Simulation summary

CsFe₄Te₄ (Pmmm) was studied in DFT (r2SCAN), where its theoretical band gap equals 0.43 eV.
AgScSe₂ (R3m) (carriers: holes, per-atom: 0.05) was studied in DFT (r2SCAN), where its superconducting temperature with 0.05 holes per atom in r2SCAN equals 0.0 K, its superconducting temperature by anisotropic theory with 0.05 holes per atom in r2SCAN equals 0.0 K, its electron-phonon coupling λ with 0.05 holes per atom in r2SCAN equals 0.27 and its logarithmic mean energy of the phonons that couple with 0.05 holes per atom in r2SCAN equals 7.9 meV.